gaseous Mo(NtBu)Cl (name: (tert-butylimido)chloromolybdenum) was studied in ωB97M-V//ωB97X-D3(BJ), where its Mo 5s weight in the hole orbital created by vertical ionization equals 43 %, its Mo 4d weight in the hole orbital created by vertical ionization equals 41 %, its N 2p weight in the hole orbital created by vertical ionization equals 6 %, its hole-orbital weight outside the occupied free-atom shells (vertical ionization) equals 5 % and its root-mean-square radius of the orbital emptied on vertical ionisation equals 1.7 angstrom. Within ωB97M-V//ωB97X-D3(BJ), gaseous MoO(NH2) (name: amidooxomolybdenum) is found to have a Mo 5s weight in the hole orbital created by vertical ionization of 46 %, a Mo 4d weight in the hole orbital created by vertical ionization of 30 %, an O 2p weight in the hole orbital created by vertical ionization of 15 %, a hole-orbital weight outside the occupied free-atom shells (vertical ionization) of 9 % and a root-mean-square radius of the orbital emptied on vertical ionisation of 1.7 angstrom. gaseous MoH(CO) (name: carbonylhydridomolybdenum) was studied in ωB97M-V//ωB97X-D3(BJ), where its Mo 5s weight in the hole orbital created by vertical ionization equals 50 %, its Mo 4d weight in the hole orbital created by vertical ionization equals 36 %, its H 1s weight in the hole orbital created by vertical ionization equals 11 % and its root-mean-square radius of the orbital emptied on vertical ionisation equals 1.7 angstrom.